GaIr4Zn3 (I4/mmm, no. 139) by DFT-r2SCAN -> color coordinate L* 69, a* -3, b* -6, C* value in CIELAB color space 7
PdRbTe (C2/m, no. 12) by r²SCAN+rVV10 -> color coordinate L* 49, a* 18, b* -2, C* value in CIELAB color space 18
Ga2Ir2LaSc (P-3m1, no. 164) by DFT-r2SCAN -> color coordinate L* 81, a* -4, b* 7, C* value in CIELAB color space 8
Fe2Lu2O7 (Fd-3m, no. 227) by r²SCAN+U -> color coordinate L* 47, a* 0.00, b* -10, C* value in CIELAB color space 10
Mg2Cu6Al5 (Pm-3) by DFT-r2SCAN -> color coordinate L* 84, a* -3, b* -5, C* value in CIELAB color space 5
Ge2Ru (C2/m, no. 12) by DFT-r2SCAN -> color coordinate L* 76, a* 1, b* -1, C* value in CIELAB color space 1
Sb2ScZn (Cm, no. 8) by DFT-r2SCAN -> color coordinate L* 80, a* -1, b* 3, C* value in CIELAB color space 3
Hf3Ir12V (P4/mmm, no. 123) by DFT-r2SCAN -> color coordinate L* 82, a* -1, b* 3, C* value in CIELAB color space 3
SbSn2 (I4/mmm, no. 139) by r²SCAN+rVV10 -> color coordinate L* 92, a* -1, b* -2, C* value in CIELAB color space 2
Ni3Si2 (Pnma) by DFT-r2SCAN -> color coordinate L* 78, a* 0.00, b* 14, C* value in CIELAB color space 14
Ti6Ni16Ge7 (Fm-3m) by DFT-r2SCAN -> color coordinate L* 79, a* 3, b* 1, C* value in CIELAB color space 3
Mg7Sr3Zn4 (C2/m, no. 12) by DFT-r2SCAN -> color coordinate L* 88, a* 2, b* 5, C* value in CIELAB color space 5
BaCuSrZn (R3m, no. 160) by r²SCAN+rVV10 -> color coordinate L* 86, a* 0.00, b* 5, C* value in CIELAB color space 5
Ag3Au3Cu2 (Immm, no. 71) by DFT-r2SCAN -> color coordinate L* 88, a* 4, b* 16, C* value in CIELAB color space 17
Mg2Pd3Sr (P6/mmm, no. 191) by DFT-r2SCAN -> color coordinate L* 81, a* 8, b* 3, C* value in CIELAB color space 8
La2Mg4PdRu (Amm2, no. 38) by DFT-r2SCAN -> color coordinate L* 80, a* 1, b* 2, C* value in CIELAB color space 2